Simulation summary

We ran DFT-r2SCAN on a Zn atom (bonded to 4 O at 1.93 to 2.05 Å) in amorphous 3:2:1 indium-gallium-zinc oxide (defect-free, melt-quenched sample 7) (remark: such values missed their lab check; a learned potential made the glass) and found that its ⁶⁷Zn quadrupole coupling C_Q (eQV_zz/h) is 30.9 MHz and its electric field gradient asymmetry parameter is 0.65.
When a Zn atom (bonded to 4 O; 3.27 Å from the defect) at interstitial H (charge -1; as a hydroxyl; nearest metals In at 2.7 Å, Zn at 2.7 Å, Ga at 2.8 Å, Zn at 2.8 Å and Zn at 3.3 Å) in amorphous 5:1:6 indium-gallium-zinc oxide is calculated with HSE06 on r²SCAN geometries (remark: such values missed their lab check; a learned potential made the glass; it may ionize in a larger cell; metals trap two of the electrons, and in HSE06 such forms are almost never as stable as charge +1), the ⁶⁷Zn quadrupole coupling C_Q (eQV_zz/h) is 23.6 MHz.
We ran LAK on r²SCAN geometries on a Zn atom (bonded to 4 O and 1 H; to 4 O without the defect; 2.08 Å from the defect) at interstitial H (charge -1; as H on metal; nearest metals Zn at 1.9 Å, In at 1.9 Å, Zn at 2.1 Å, Zn at 2.2 Å and In at 3.4 Å) in amorphous In-Ga-Zn oxide (In:Ga:Zn = 2:1:3) (remark: such values missed their lab check; a learned potential made the glass; usually not the lowest form at this charge; includes a lasting rearrangement of the glass) and found that its ⁶⁷Zn quadrupole coupling C_Q (eQV_zz/h) is -26.6 MHz.
When a Zn atom (bonded to 4 O at 2.01 to 2.11 Å) in amorphous In-Zn-O with In:Zn = 1:3 (defect-free, melt-quenched sample 5) is calculated with HSE06 on r²SCAN geometries (remark: such values missed their lab check; a learned potential made the glass), the ⁶⁷Zn quadrupole coupling C_Q (eQV_zz/h) is -11.8 MHz.
We ran LAK on r²SCAN geometries on a Zn atom (bonded to 5 O and 1 H; to 5 O without the defect; 1.71 Å from the defect) at interstitial H (charge -1; as H on metal; nearest metals Zn at 1.6 Å, Zn at 1.7 Å, Zn at 2.7 Å, Zn at 2.9 Å and Zn at 3.0 Å) in amorphous Ga-Zn-O with Ga:Zn = 1:5 (remark: such values missed their lab check; a learned potential made the glass; usually not the lowest form at this charge; includes a lasting rearrangement of the glass) and found that its ⁶⁷Zn quadrupole coupling C_Q (eQV_zz/h) is -12.5 MHz.
We ran DFT-r2SCAN on a Zn atom (bonded to 4 O; 2.46 Å from the defect) at an O vacancy holding two H (charge +2; as one H on metal and a hydroxyl; the missing O was bonded to 2 In and 1 Zn; nearest metals Zn at 1.9 Å, In at 2.0 Å, In at 2.0 Å, In at 3.2 Å and Zn at 3.9 Å) in amorphous In-Zn-O with In:Zn = 1:2 (remark: such values missed their lab check; a learned potential made the glass) and found that its ⁶⁷Zn quadrupole coupling C_Q (eQV_zz/h) is -22.4 MHz and its electric field gradient asymmetry parameter is 0.41.
When a Zn atom (bonded to 4 O; 3.39 Å from the defect) at an O vacancy holding one H (charge +1; as H on metal; the missing O was bonded to 2 Ga and 1 Zn; nearest metals Ga at 1.6 Å, Zn at 1.9 Å, Ga at 2.1 Å, Zn at 3.4 Å and Zn at 3.7 Å) in amorphous Ga-Zn-O with Ga:Zn = 2:1 is calculated with LAK on r²SCAN geometries (remark: such values missed their lab check; a learned potential made the glass), the ⁶⁷Zn quadrupole coupling C_Q (eQV_zz/h) is 39.2 MHz.
We ran DFT-r2SCAN on a Zn atom (bonded to 4 O at 1.96 to 2.16 Å) in amorphous In-Zn-O with In:Zn = 1:5 (defect-free, melt-quenched sample 6) (remark: such values missed their lab check; a learned potential made the glass) and found that its ⁶⁷Zn quadrupole coupling C_Q (eQV_zz/h) is -23.8 MHz and its electric field gradient asymmetry parameter is 0.86.
When a Zn atom (bonded to 4 O; 2.17 Å from the defect) at interstitial H (charge -1; as a hydroxyl; nearest metals Zn at 2.2 Å, In at 2.3 Å, In at 2.4 Å, In at 2.6 Å and Zn at 2.7 Å) in amorphous In-Zn-O with In:Zn = 2:1 is calculated with DFT-r2SCAN (remark: such values missed their lab check; a learned potential made the glass; it may ionize in a larger cell; metals trap two of the electrons, and in HSE06 such forms are almost never as stable as charge +1; includes a lasting rearrangement of the glass), the ⁶⁷Zn quadrupole coupling C_Q (eQV_zz/h) is 26.2 MHz and the electric field gradient asymmetry parameter is 0.12.
We ran DFT-r2SCAN on a Zn atom (bonded to 4 O; 3.53 Å from the defect) at an O vacancy holding one H (charge +1; as H on metal; the missing O was bonded to 1 In and 2 Zn; nearest metals Zn at 1.8 Å, Zn at 1.9 Å, In at 2.4 Å, In at 3.4 Å and Zn at 3.5 Å) in amorphous In-Zn oxide (In:Zn = 1:1) (remark: such values missed their lab check; a learned potential made the glass) and found that its ⁶⁷Zn quadrupole coupling C_Q (eQV_zz/h) is 11.6 MHz and its electric field gradient asymmetry parameter is 0.84.
When a Zn atom (bonded to 4 O; 4.00 Å from the defect) at an O vacancy (charge 0; the missing O was bonded to 2 Ga and 1 Zn; nearest metals Ga at 1.4 Å, Zn at 1.9 Å, Ga at 2.0 Å, Ga at 3.3 Å and Ga at 3.4 Å) in amorphous Ga-Zn-O with Ga:Zn = 1:1 is calculated with DFT-r2SCAN (remark: such values missed their lab check; a learned potential made the glass), the ⁶⁷Zn quadrupole coupling C_Q (eQV_zz/h) is -13.9 MHz and the electric field gradient asymmetry parameter is 0.82.
When a Zn atom (bonded to 4 O at 1.86 to 2.21 Å) in amorphous 1:3:6 indium-gallium-zinc oxide (defect-free, melt-quenched sample 7) is calculated with HSE06 on r²SCAN geometries (remark: such values missed their lab check; a learned potential made the glass), the ⁶⁷Zn quadrupole coupling C_Q (eQV_zz/h) is 34.1 MHz.
We ran LAK on r²SCAN geometries on a Zn atom (bonded to 5 O; 3.61 Å from the defect) at an O vacancy (charge 0; the missing O was bonded to 1 Ga and 2 Zn; nearest metals Ga at 1.5 Å, Zn at 1.5 Å, Zn at 2.1 Å, Ga at 3.2 Å and Zn at 3.4 Å) in amorphous Ga-Zn-O with Ga:Zn = 1:2 (remark: such values missed their lab check; a learned potential made the glass) and found that its ⁶⁷Zn quadrupole coupling C_Q (eQV_zz/h) is 13.0 MHz.
When a Zn atom (bonded to 4 O; 3.67 Å from the defect) at an O vacancy holding one H (charge -1; as H on metal; the missing O was bonded to 1 In, 1 Ga and 1 Zn; nearest metals Zn at 2.2 Å, Ga at 2.2 Å, In at 2.5 Å, Ga at 2.8 Å and Zn at 3.1 Å) in amorphous 1:4:1 indium-gallium-zinc oxide is calculated with DFT-r2SCAN (remark: such values missed their lab check; a learned potential made the glass; it may ionize in a larger cell; metals trap two of the electrons, and in HSE06 such forms are almost never as stable as charge +1), the ⁶⁷Zn quadrupole coupling C_Q (eQV_zz/h) is 23.9 MHz and the electric field gradient asymmetry parameter is 0.89.
When a Zn atom (bonded to 4 O; 2.61 Å from the defect) at an O vacancy (charge +2; the missing O was bonded to 1 In and 2 Zn; nearest metals Zn at 1.9 Å, Zn at 2.2 Å, Zn at 2.6 Å, In at 3.0 Å and In at 3.4 Å) in amorphous In-Ga-Zn oxide (In:Ga:Zn = 1:1:4) is calculated with LAK on r²SCAN geometries (remark: such values missed their lab check; a learned potential made the glass), the ⁶⁷Zn quadrupole coupling C_Q (eQV_zz/h) is -13.7 MHz.
We ran LAK on r²SCAN geometries on a Zn atom (bonded to 4 O; 2.96 Å from the defect) at interstitial H (charge -1; as H on metal; nearest metals Ga at 1.6 Å, Ga at 2.7 Å, Zn at 2.7 Å, Zn at 3.0 Å and Zn at 3.3 Å) in amorphous In-Ga-Zn oxide (In:Ga:Zn = 1:2:1) (remark: such values missed their lab check; a learned potential made the glass; usually not the lowest form at this charge) and found that its ⁶⁷Zn quadrupole coupling C_Q (eQV_zz/h) is 18.9 MHz.
We ran HSE06 on r²SCAN geometries on a Zn atom (bonded to 5 O; 2.63 Å from the defect) at an O vacancy holding one H (charge -1; as H on metal; the missing O was bonded to 4 In; nearest metals In at 2.0 Å, In at 2.4 Å, Zn at 2.6 Å, In at 2.8 Å and In at 2.8 Å) in amorphous In-Ga-Zn oxide (In:Ga:Zn = 10:1:1) (remark: such values missed their lab check; a learned potential made the glass; it may ionize in a larger cell; metals trap two of the electrons, and in HSE06 such forms are almost never as stable as charge +1; includes a lasting rearrangement of the glass) and found that its ⁶⁷Zn quadrupole coupling C_Q (eQV_zz/h) is 16.7 MHz.
When a Zn atom (bonded to 5 O; 3.92 Å from the defect) at an O vacancy holding two H (charge 0; as two H on metals; the missing O was bonded to 3 Ga; nearest metals Ga at 1.9 Å, Ga at 2.1 Å, Ga at 2.6 Å, Ga at 3.0 Å and Ga at 3.4 Å) in amorphous Ga-Zn-O with Ga:Zn = 5:1 is calculated with LAK on r²SCAN geometries (remark: such values missed their lab check; a learned potential made the glass), the ⁶⁷Zn quadrupole coupling C_Q (eQV_zz/h) is -11.0 MHz.
We ran LAK on r²SCAN geometries on a Zn atom (bonded to 4 O; 2.43 Å from the defect) at an O vacancy holding two H (charge +2; as one H on metal and a hydroxyl; the missing O was bonded to 4 In; nearest metals In at 2.1 Å, In at 2.3 Å, In at 2.3 Å, In at 2.6 Å and Ga at 3.5 Å) in amorphous 3:1:2 indium-gallium-zinc oxide (remark: such values missed their lab check; a learned potential made the glass) and found that its ⁶⁷Zn quadrupole coupling C_Q (eQV_zz/h) is 16.1 MHz.